Calculated properties

Compound & Case & Theory & Remark & Result \\
\hline
dimerized Si(100)-(2×1) with one terminal Si-H bond per dimer atom & etch step (*Si)2(*SiH)Si(OH) + H2O(g) → (*Si)(*SiH)Si(OH)2 + *SiH (H2O breaking the Si-Si back bond), 1.18 nm² surface cell & transition-state theory on HSE06-D3(BJ)//r2SCAN+rVV10 with a ωB97M-V cluster correction & r2SCAN+rVV10 missed its lab check on barriers & log₁₀ of the barrier-crossing rate (s⁻¹ per free site) from the gas phase at 25 °C and 1 Torr -18.2; log₁₀ of the barrier-crossing rate (s⁻¹ per free site) from the gas phase at 250 °C and 1 Torr -9.7; log₁₀ of the barrier-crossing rate (s⁻¹ per free site) from the gas phase at 600 °C and 1 Torr -5.1; log10(k/s⁻¹) for barrier crossing from the adsorbed state at 25 °C -15.1; log10(k/s⁻¹) for barrier crossing from the adsorbed state at 250 °C -3.9; log10(k/s⁻¹) for barrier crossing from the adsorbed state at 600 °C 2.1 \\
α-cristobalite SiO$_2$(101) surface with a single-silanol density of 4.9 nm⁻² & reaction O-ZrCl3* + H2O → O-ZrCl2(OH)* + HCl (co-reactant's ligand exchange; following O-H* + ZrCl4 → O-ZrCl3* + HCl; the grafted Zr is bonded to one O and one OH of the surface), 1.63 nm² surface cell & transition-state theory on ωB97M-V//r2SCAN+rVV10 & r2SCAN+rVV10 missed its lab check on barriers; the products lie above the transition state & log10 r (r in s⁻¹ per free site), from the gas phase at 1 Torr and 200 °C 3.0; log10 r (r in s⁻¹ per free site), from the gas phase at 1 Torr and 300 °C 3.0; log10 r (r in s⁻¹ per free site), from the gas phase at 1 Torr and 400 °C 3.1; log10(k/s⁻¹) from the adsorbed state at 100 °C 1.5; log10(k/s⁻¹) from the adsorbed state at 200 °C 4.1; log10(k/s⁻¹) from the adsorbed state at 300 °C 5.8 \\
clean Si(001) 2×1 & reaction SiH2Cl2(g) → SiHCl2* + H* (dissociative adsorption; SiHCl2 goes to the Si atom and H to the Ga atom) at the two atoms of one dimer (bare Si and bare Ga), 2.36 nm² surface cell & transition-state theory on HSE06-D3(BJ)//r2SCAN+rVV10 & r2SCAN+rVV10 missed its lab check on barriers & log10 r (r in s⁻¹ per free site), from the gas phase at 1 Torr and 400 °C 0.1; log10 r (r in s⁻¹ per free site), from the gas phase at 1 Torr and 600 °C 0.4; log10 r (r in s⁻¹ per free site), from the gas phase at 1 Torr and 800 °C 0.6; log10 r (r in s⁻¹ per free site), from the gas phase at 1 Torr and 1000 °C 0.8; log10(k/s⁻¹) from the adsorbed state at 400 °C 6.3; log10(k/s⁻¹) from the adsorbed state at 600 °C 7.5 \\
clean Ge(001) 2×1 & reaction Si3H8(g) → SiH(SiH3)2* + H* (dissociative adsorption) at neighbouring atoms of two dimers in one row (bare Ge and bare Ge), 2.56 nm² surface cell & transition-state theory on rev-vdW-DF2//r2SCAN+rVV10 & r2SCAN+rVV10 missed its lab check on barriers & log10 r (r in s⁻¹ per free site), from the gas phase at 1 Torr and 300 °C 0.4; log10 r (r in s⁻¹ per free site), from the gas phase at 1 Torr and 400 °C 0.4; log10 r (r in s⁻¹ per free site), from the gas phase at 1 Torr and 500 °C 0.4; log10(k/s⁻¹) from the adsorbed state at 300 °C 7.6; log10(k/s⁻¹) from the adsorbed state at 400 °C 8.3; log10(k/s⁻¹) from the adsorbed state at 500 °C 8.8 \\
H-terminated Si(001)-(2×1) with one subsurface C atom directly below the reaction site & reaction GeH4(g) + H* → GeH3* + H2(g) (exchange with a surface group; the molecule's Ge atom gives one of its own H atoms to the leaving group, and takes the surface's) at a surface Si atom, 2.36 nm² surface cell & transition-state theory on r2SCAN+rVV10 & not checked against measurements & log10 r (r in s⁻¹ per free site), from the gas phase at 1 Torr and 400 °C -9.2; log10 r (r in s⁻¹ per free site), from the gas phase at 1 Torr and 600 °C -5.8; log10 r (r in s⁻¹ per free site), from the gas phase at 1 Torr and 800 °C -3.7; log10 r (r in s⁻¹ per free site), from the gas phase at 1 Torr and 1000 °C -2.2 \\
clean Si(001)-2×1 & reaction SiHCl3(g) → SiCl3* + H* (dissociative adsorption; SiCl3 goes to the Ge atom and H to the Si atom) at the two atoms of one dimer (bare Si and bare Ge), 2.36 nm² cell & transition-state theory on RPBE//r2SCAN+rVV10 & r2SCAN+rVV10 missed its lab check on barriers & log10 r (r in s⁻¹ per free site), from the gas phase at 1 Torr and 400 °C -4.5; log10 r (r in s⁻¹ per free site), from the gas phase at 1 Torr and 600 °C -3.1; log10 r (r in s⁻¹ per free site), from the gas phase at 1 Torr and 800 °C -2.2; log10 r (r in s⁻¹ per free site), from the gas phase at 1 Torr and 1000 °C -1.6 \\
clean Si(001)-(2×1) with one Sn atom in the nearest equivalent top-layer site not bonded to the reaction site & reaction SiH3CH3(g) → SiH2CH3* + H* (dissociative adsorption) at the two atoms of one dimer (bare Si and bare Si), 2.36 nm² surface cell & transition-state theory on r2SCAN+rVV10 & this method missed its lab check on barriers & log10 r (r in s⁻¹ per free site), from the gas phase at 1 Torr and 400 °C 3.4; log10 r (r in s⁻¹ per free site), from the gas phase at 1 Torr and 600 °C 3.1; log10 r (r in s⁻¹ per free site), from the gas phase at 1 Torr and 800 °C 2.9; log10 r (r in s⁻¹ per free site), from the gas phase at 1 Torr and 1000 °C 2.9; log10(k/s⁻¹) from the adsorbed state at 400 °C 9.3; log10(k/s⁻¹) from the adsorbed state at 600 °C 10.0 \\
hydroxylated rutile SnO$_2$(110) with 4.7 on-top OH and 4.7 bridging OH per square nanometre & reaction O-H* + ZnCl2 → O-ZnCl* + HCl (first ligand exchange), 1.29 nm² surface cell & transition-state theory on RPBE//r2SCAN+rVV10 & r2SCAN+rVV10 missed its lab check on barriers; a higher saddle may lie on the way; sensitive to the slab's thickness; the products lie above the transition state & log10 r (r in s⁻¹ per free site), from the gas phase at 1 Torr and 300 °C -5.4; log10 r (r in s⁻¹ per free site), from the gas phase at 1 Torr and 400 °C -4.4; log10(k/s⁻¹) from the adsorbed state at 100 °C -2.6; log10(k/s⁻¹) from the adsorbed state at 200 °C 0.6; log10(k/s⁻¹) from the adsorbed state at 300 °C 2.7; log10(k/s⁻¹) from the adsorbed state at 400 °C 4.1 \\
a-Si$_3$N$_4$ with 4.3 NH$_2$/nm² and 4.3 NH/nm² & etch step (*N)2Si(OH)2 + H2O(g) → (*N)Si(OH)3 + *NH (H2O breaking the Si-N back bond; once the site has reacted with 1 H2O), Si site with initial bond lengths Si-O 1.63, 1.66 Å and Si-N 1.75, 1.79 Å, breaking the 1.75 Å bond, 1.16 nm² cell & transition-state theory on HSE06-D3(BJ)//r2SCAN+rVV10 & r2SCAN+rVV10 missed its lab check on barriers; its edge-sharing tetrahedra may be unusually reactive; one patch of a glass that a learned potential made; one site of one small amorphous model; the surface is metastable, as it has a lower form & log₁₀ of the barrier-crossing rate (s⁻¹ per free site) from the gas phase at 25 °C and 1 Torr -20.3; log₁₀ of the barrier-crossing rate (s⁻¹ per free site) from the gas phase at 250 °C and 1 Torr -11.1; log₁₀ of the barrier-crossing rate (s⁻¹ per free site) from the gas phase at 600 °C and 1 Torr -6.1; log10(k/s⁻¹) for barrier crossing from the adsorbed state at 25 °C -18.3; log10(k/s⁻¹) for barrier crossing from the adsorbed state at 250 °C -5.4; log10(k/s⁻¹) for barrier crossing from the adsorbed state at 600 °C 1.4 \\
hydroxylated ($\bar{1}$11) surface of monoclinic HfO$_2$, bearing 2.3 terminal and 2.3 bridging OH groups per square nanometre & reaction O-Hf(NEt2)3* + H2O → O-Hf(NEt2)2(OH)* + HNEt2 (co-reactant's ligand exchange; following O-H* + Hf(NEt2)4 → O-Hf(NEt2)3* + HNEt2; the grafted Hf is bonded to two O of the surface), 1.31 nm² surface cell & transition-state theory on rev-vdW-DF2//r2SCAN+rVV10 & r2SCAN+rVV10 missed its lab check on barriers; a higher saddle may lie on the way; the barrier may be largely the molecule's release from another site & log10 r (r in s⁻¹ per free site), from the gas phase at 1 Torr and 300 °C -2.3; log10 r (r in s⁻¹ per free site), from the gas phase at 1 Torr and 400 °C -1.7; log10(k/s⁻¹) from the adsorbed state at 100 °C -7.6; log10(k/s⁻¹) from the adsorbed state at 200 °C -3.3; log10(k/s⁻¹) from the adsorbed state at 300 °C -0.5; log10(k/s⁻¹) from the adsorbed state at 400 °C 1.5 \\
AlN(10-10), with one NH2 on each top Al and one H on each top N & reaction N-AlMe(OiPr)* + NH3 → N-Al(NH2)(OiPr)* + CH4 (co-reactant's ligand exchange; following N-H* + AlMe2(OiPr) → N-AlMe(OiPr)* + CH4; the grafted Al is bonded to one N and one NH2 of the surface), 0.93 nm² cell & transition-state theory on r2SCAN+rVV10 & this method missed its lab check on barriers; a lower path may exist & log10 r (r in s⁻¹ per free site), from the gas phase at 1 Torr and 100 °C -19.3; log10 r (r in s⁻¹ per free site), from the gas phase at 1 Torr and 200 °C -14.5; log10 r (r in s⁻¹ per free site), from the gas phase at 1 Torr and 300 °C -11.3; log10 r (r in s⁻¹ per free site), from the gas phase at 1 Torr and 400 °C -9.1; log10(k/s⁻¹) from the adsorbed state at 100 °C -14.3; log10(k/s⁻¹) from the adsorbed state at 200 °C -8.5 \\
bare ($\bar{1}$11) surface of monoclinic ZrO$_2$ & etch step CH3Cl(g) → CH3 (on 1 O) + Cl (on 1 Zr) (CH3Cl breaking its C-Cl bond), 1.33 nm² surface cell & transition-state theory on rev-vdW-DF2//r2SCAN+rVV10 & not checked against measurements & log10 r (r in s⁻¹ per free site) from the gas phase at 1 Torr, 25 °C -11.3; log10 r (r in s⁻¹ per free site) from the gas phase at 1 Torr, 250 °C -5.7; log10 r (r in s⁻¹ per free site) from the gas phase at 1 Torr, 600 °C -2.5; log10(k/s⁻¹) from the adsorbed state at 25 °C -10.2; log10(k/s⁻¹) from the adsorbed state at 250 °C -0.4; log10(k/s⁻¹) from the adsorbed state at 600 °C 4.9 \\
uncovered amorphous InGaZnO$_4$ surface & etch step CH3F(g) → CH3 (on 1 O) + F (on 1 In and 1 Zn) (CH3F breaking its C-F bond), 1.16 nm² surface cell & transition-state theory on ωB97M-V//r2SCAN+rVV10 & not checked against measurements; one patch of a glass that a learned potential made & log10 r (r in s⁻¹ per free site) from the gas phase at 1 Torr, 250 °C -9.0; log10 r (r in s⁻¹ per free site) from the gas phase at 1 Torr, 600 °C -4.5; log10(k/s⁻¹) from the adsorbed state at 25 °C -19.8; log10(k/s⁻¹) from the adsorbed state at 250 °C -6.2; log10(k/s⁻¹) from the adsorbed state at 600 °C 1.0 \\
α-AlF$_3$(01$\bar{1}$2) carrying one AlF$_3$ adspecies & ligand transfer F* + SiCl4 → Cl* + SiFCl3, which hands Cl to the added Al atom (originally bonded to 5 F), 1.92 nm² surface cell & transition-state theory on r2SCAN+rVV10 & this method missed its lab check on barriers; a higher saddle may lie on the way; the barrier may be largely the molecule's release from another site; the products lie above the transition state & log10 r (r in s⁻¹ per free site) from the gas phase at 1 Torr, 150 °C -5.8; log10 r (r in s⁻¹ per free site) from the gas phase at 1 Torr, 250 °C -4.3; log10 r (r in s⁻¹ per free site) from the gas phase at 1 Torr, 350 °C -3.4; log10(k/s⁻¹) from the adsorbed state at 150 °C -1.9; log10(k/s⁻¹) from the adsorbed state at 250 °C 0.9; log10(k/s⁻¹) from the adsorbed state at 350 °C 2.8 \\
H-passivated GaP(001) with a 2×2 reconstruction & reaction SiH4(g) + H* → SiH3* + H2(g) (exchange with a surface group; the molecule's H atom bonds to the surface group's H atom, and the rest of the molecule stays on the surface) at a surface P atom, one H adsorbed on each dimer, 1.18 nm² slab cell & transition-state theory on ωB97M-V//r2SCAN+rVV10 & not checked against measurements & log10 r (r in s⁻¹ per free site), from the gas phase at 1 Torr and 400 °C -8.7; log10 r (r in s⁻¹ per free site), from the gas phase at 1 Torr and 550 °C -6.5; log10 r (r in s⁻¹ per free site), from the gas phase at 1 Torr and 700 °C -5.0; log10(k/s⁻¹) from the adsorbed state at 400 °C -2.0; log10(k/s⁻¹) from the adsorbed state at 550 °C 0.4; log10(k/s⁻¹) from the adsorbed state at 700 °C 2.1 \\